First-principles data

1. Ge4SPoTe2 [Fmm2]: hybrid DFT (HSE06) calculated smallest direct gap 0.479 eV
2. LiNaB2C2 [P-6m2], +3% [0001] uniaxial strain: MS2 mean electron mass 1.11 m_e
3. FePtCu [Imm2], spins up-up-down: WC density of states within about 0.4 eV of the Fermi level 0.833 states/eV per atom, spin polarisation near the Fermi level -8.27 %, largest spin moment on one atom 2.936 μB, energy relative to the parallel start 156.5 meV per Fe atom
4. Mn5WTi4 [P4/mmm]: PET-OMat-S (machine-learned potential) (remark: without LO-TO splitting) top optical phonon 299 cm-1